* gas-phase ion-pair formation e⁻ + SiMe3(Me-amd) → SiMe2(Me-amd)⁺ + CH3⁻ + e⁻, Me-amd: N,N'-dimethylacetamidinato: ωB97M-V//ωB97X-D3(BJ) (remark: not checked against measurements) thermodynamic energy threshold E_thr at 0 K 7.52 eV
* SiH(OH)2⁺ + H + 2e⁻ channel in electron ionization of gaseous SiH2(OH)2: r2SCAN-D4//ωB97X-D3(BJ) (remark: not checked against measurements) thermodynamic energy threshold E_thr at 0 K 10.79 eV
* gas-phase dissociative electron attachment e⁻ + TiCl3(NEtMe) → TiCl3 + NEtMe⁻: B2GP-PLYP-D3(BJ)//ωB97X-D3(BJ) (remark: not checked against measurements) thermodynamic energy threshold E_thr at 0 K 2.84 eV
* the gas-phase dissociative ionization e⁻ + SiHClBr → SiHCl + Br⁺ + 2 e⁻: B2GP-PLYP-D3(BJ)//ωB97X-D3(BJ) (remark: not checked against measurements) thermodynamic energy threshold E_thr at 0 K 14.36 eV
* BCl(AsH3)⁺ + Cl + 2e⁻ channel in electron ionization of gaseous BCl2(AsH3): PBE0-D3(BJ)//ωB97X-D3(BJ) (remark: not checked against measurements) thermodynamic energy threshold E_thr at 0 K 11.22 eV
* gas-phase electron-impact dissociative ionization H2S2 + e⁻ → H⁺ + HSS + 2e⁻, parent molecule: disulfane: CCSD(T)//ωB97X-D3(BJ) (remark: not checked against measurements) thermodynamic energy threshold E_thr at 0 K 16.70 eV
* the gas-phase dissociative ionization e⁻ + SiCl3(OSiMe3) → SiCl3 + OSiMe3⁺ (rearranged) + 2 e⁻: B2GP-PLYP-D3(BJ)//ωB97X-D3(BJ) (remark: not checked against measurements) thermodynamic energy threshold E_thr at 0 K 11.84 eV
* gas-phase dissociative electron attachment e⁻ + HNsBu2 → CH3CH2CH(CH3)NHC(CH3)CH2CH3⁻ + H, parent molecule: di-sec-butylamine: PBE0-D3(BJ)//ωB97X-D3(BJ) (remark: not checked against measurements) thermodynamic energy threshold E_thr at 0 K 3.77 eV
* gas-phase electron-impact dissociative ionization SiHClBrI + e⁻ → Br⁺ + SiHClI + 2e⁻: CCSD(T)//ωB97X-D3(BJ) (remark: not checked against measurements) thermodynamic energy threshold E_thr at 0 K 15.51 eV
* gas-phase dissociative ionization e⁻ + PhNMe2 → Ph⁺ + NMe2 + 2 e⁻, parent molecule: N,N-dimethylaniline: ωB97M-V//ωB97X-D3(BJ) thermodynamic energy threshold E_thr at 0 K 12.09 eV
* gas-phase dipolar dissociation e⁻ + SnH2(C2H4) → SnH2⁻ + C2H4⁺ + e⁻: ωB97M-V//ωB97X-D3(BJ) (remark: not checked against measurements) thermodynamic energy threshold E_thr at 0 K 9.61 eV
* gas-phase DEA reaction NbBr3 + e⁻ → NbBr2⁻ + Br: B2GP-PLYP-D3(BJ)//ωB97X-D3(BJ) (remark: not checked against measurements; a ground state's spin is unsure) thermodynamic energy threshold E_thr at 0 K 2.16 eV
* gas-phase dissociative electron attachment e⁻ + Hf(SiMe3)Cl3 → HfCl3⁻ + SiMe3: ωB97M-V//ωB97X-D3(BJ) (remark: not checked against measurements) thermodynamic energy threshold E_thr at 0 K 1.41 eV
* the gas-phase dissociative electron attachment e⁻ + MoF5(SMe) → MoF4(SMe)⁻ + F: r2SCAN-D4//ωB97X-D3(BJ) (remark: not checked against measurements) thermodynamic energy threshold E_thr at 0 K 1.11 eV
* the gas-phase dissociative ionization e⁻ + C2HF5 → CF3⁺ + CHF2 + 2 e⁻, parent molecule: pentafluoroethane: r2SCAN-D4//ωB97X-D3(BJ) thermodynamic energy threshold E_thr at 0 K 12.84 eV
* the gas-phase dissociative electron attachment e⁻ + iPrNH2 → NHiPr⁻ + H, parent molecule: isopropylamine: ωB97M-V//ωB97X-D3(BJ) (remark: not checked against measurements) thermodynamic energy threshold E_thr at 0 K 3.54 eV